* threefold-coordinated Ge with two Si and one Ge neighbours and an unpaired dangling bond, near SiO<sub>2</sub> on relaxed Si<sub>0.25</sub>Ge<sub>0.75</sub>(001), 1.4 Å into the Si0.25Ge0.75 from interface 1, total charge +1, reaction: Ge-H + H in a bond of the channel → bare Ge + H2: HISS (remark: one path at one site in one model; the reactants have a lower arrangement; the same calculation in HSE06 missed its lab check) ΔE of the initial state vs. lone neutral DB, free H<sub>2</sub> and one hole at E<sub>VBM</sub>(Si<sub>0.25</sub>Ge<sub>0.75</sub>) 0.06 eV